HISS predicts that a Si dangling bond (backed by two O and one Si) with added O near the interface of SiO2 on Si(001) (model 2) (0.9 Å into the amorphous SiO2 from interface 1) (remark: one site in one model; a lower structure may be missing; the passivant also bonds to other atoms; the same calculation in HSE06 missed its lab check) has a (+1/0) charge transition level above the Si VBM of 0.79 eV and a (0/-1) charge transition level above the Si VBM of 1.31 eV. TASK gives an O vacancy with added H near the interface of HfO2/SiO2 on Si(001) (model 2) (interface 1 (upper Si(001) against SiO2) + 0.8 Å into a-SiO2) (remark: one site in one model; a metastable level in HSE06; the passivant doesn't stay bonded at the defect; includes a wider rearrangement of the stack; its depth differs with its charge; the same calculation in HSE06 missed its lab check) a (0/-1) charge transition level above the Si VBM of 0.24 eV. r2SCAN meta-GGA predicts that P on Si's site with added H near the interface of Si3N4 on Si(001) (9.3 Å into the Si from interface 1) (remark: one site in one model; the passivant doesn't stay bonded at the defect; its depth differs with its charge; the same calculation in HSE06 missed its lab check) has a (+1/0) charge transition level above the Si VBM of 0.12 eV. r2SCAN meta-GGA gives interstitial Si near the interface of Si4O5N2 on Si(001) (in a-Si4O5N2, 0.3 Å from interface 1, nearest neighbours 1 N + 3 Si (q = +2) and 1 O + 2 Si (q = -2)) (remark: one site in one model; one charge is only metastable; includes a wider rearrangement of the stack; the defect moves or rebonds away from this site; a charge may be bound only by the small cell; the same calculation in HSE06 missed its lab check) a (-1/-2) charge transition level above the Si VBM of 1.38 eV.